At the PBEsol level, WTaAs2 (space group Imm2) shows a transverse speed of sound in a polycrystal of 2.852 km/s and an elastic Debye temperature of 371.7 K.

At the HSE06 level, Ga3SbNAs3 (space group Pmm2) shows a calculated band gap of 0.00 eV.

According to MACE-MPA-0 (machine-learned potential), AgCaSrP (space group F-43m) has a shear modulus (Hill average) of 11.35 GPa, a Young's modulus (Hill average) of 30.63 GPa, an elastic constant C11 of 70.39 GPa, an elastic constant C12 of 15.63 GPa, an elastic constant C44 of 5.69 GPa and a Poisson's ratio (Hill average) of 0.349.

According to r2SCAN, CrB-type YGe (space group Cmcm) (+3.6% shear strain between [010] and [100]) (remark: without LO-TO splitting) has a highest zone-center phonon frequency of 208 cm-1.

According to vdW-DF2, Ca3BaS4 (space group P4/mmm) (at 2 GPa) has a calculated smallest direct gap of 2.357 eV.

Measurements on unstrained BeO (wurtzite, P63mc) find a band gap of 10.59 eV. According to PBEsol+D3(BJ), alpha-BeO (+4.5% shear strain between [1-100] and [11-20]) has a calculated smallest direct gap of 7.558 eV.

At the HSE06 level, In4O5Te (space group C2/m) shows a calculated band gap of 0.00 eV.

According to r2SCANh, Cs4IrO4 (space group C2/m) has a volume of 24.7 Å³/atom.

At the HSE06 level, CoCs2Cl4F2 (space group I4/mmm) (remark: doubtful: the cell isn't fully relaxed) shows a volume of 27.9 Å³/atom.

At the PET-OMat-S (machine-learned potential) level, Cd4Se3O (space group P-43m) shows a volume of 26.1 Å³/atom.

According to MS1, AlN (+1.5% shear strain between [0001] and [1-100]) has an energy relative to the unstrained cell of 0.875 meV/atom and a shear stress of 1.809 GPa.

At the PBEsol level, Sn3Pb3Si2 (space group P3m1) (-0.5% biaxial strain in the (0001) plane) (remark: without LO-TO splitting) shows a highest zone-center phonon frequency of 402 cm-1.

At the HISS+SOC level, Ta4GeSiN2 (space group P-6m2) (on the lattice of V4GeSiN2) shows a calculated band gap of 0.00 eV.

According to r2SCAN+rVV10+SOC, ZrCu2Te3 (space group C2/m) has a density of states within about 0.4 eV of the Fermi level of 0.100 states/eV per atom.

At the HSE06 level, InScY2N4 (space group Pmm2) (-2.4% uniaxial strain along [001]) shows a calculated smallest direct gap of 1.785 eV.

According to PET-MAD-S 1.6 (machine-learned potential), SrTe (space group F-43m) has a volume of 51.1 Å³/atom.

At the PBEsol level, HgCu2SiSe4 (space group I-42m) shows a lowest optical phonon at the zone centre (negative if imaginary) of 34.38 cm⁻¹, a mean lattice thermal conductivity at 300 K of 1.966 W/(m K), a lattice thermal conductivity across the c axis at 300 K of 2.126 W/(m K) and a mean lattice thermal conductivity at 300 K with a single isotope of each element of 1.978 W/(m K).

At the DD-PBE0+SOC level, MgZnSe2 (space group R3m) shows a calculated smallest direct gap of 2.820 eV.

According to r2SCAN, Sc2Se3 (space group R-3c) has a hole mass (harmonic mean over directions) of 0.337 m_e.

At the r2SCAN level, Ti2CSi MAX phase (+1% biaxial strain in the (0001) plane) (remark: without LO-TO splitting) shows a highest zone-center phonon frequency of 618 cm-1.

At the MACE-MPA-0 (machine-learned potential) level, half-Heusler BiPtLa (space group F-43m) shows a highest zone-centre vibration of the computed cell of 124.0 cm⁻¹.

At the PBEsol level, In2Ga3Al2P7 (space group R3m) shows a volume of 21.7 Å³/atom.

At the PBEsol level, AuBSe2 (space group I-42d) (remark: doubtful) shows a hole mass (harmonic mean over directions) of 0.210 m_e.

According to HSE06, Mg2CaSe3 (space group Immm) has a volume of 22.3 Å³/atom.

At the PBEsol level, In4ZnCdO8 (space group F-43m) (remark: without LO-TO splitting) shows a highest zone-center phonon frequency of 612 cm-1.

According to HISS, Ti3STe5 (space group P3m1) has a calculated band gap of 0.00 eV.

At the OFR2 level, Mg2ZrAu4Ge (space group P4/mmm) shows a formation energy of -0.39 eV/atom.

According to PBEsol, WFe4 (space group I4/mmm) has an elastic constant C13 of 212.9 GPa, an elastic constant C33 of 309.7 GPa, an elastic constant C44 of 127.4 GPa, a largest spin moment on one atom of 2.481 μB, a Poisson's ratio (Hill average) of 0.338 and a longitudinal speed of sound in a polycrystal of 5.582 km/s.

According to HSE06+BSE, NH4I (space group Imm2) (on the lattice of NH4At) has a binding energy of the lowest direct exciton of 0.698 eV.

According to r2SCAN, CuIrBa2 (space group R3m) (-1.5% biaxial strain in the (0001) plane) has a strain normal to the (0001) plane of 0.507 %.

At the r2SCAN+D3(BJ) level, Hf3S3SeTe2 (space group P31m) shows a formation energy of -1.52 eV/atom.

At the PBEsol level, AlP (space group P42/mnm) shows a lowest optical phonon at the zone centre (negative if imaginary) of 42.27 cm⁻¹.